Computed values

Formula; Space group; Case; Functional; Result
tungsten hemicarbide; #162; +1% equibiaxial strain in (11-20); DFT-PBEsol; "spectral reflectance at 589 nm 48.35 %; refractive index at a wavelength of 589 nm 3.315; extinction coefficient k at 589 nm 2.656; refractive index at a wavelength of 193 nm 2.228; extinction coefficient k at 193 nm 2.118"
In3Bi6SbAs2; #12; -; DFT-HSE06; N(E) within ~0.4 eV of E_F 0.502 states/eV per atom
Ni12SnSi3; #123; -; DFT-PBEsol; ΔH_f -0.44 eV/atom
RbScTe2; #166; -; DFT-HSE06; m_e* 0.57 m0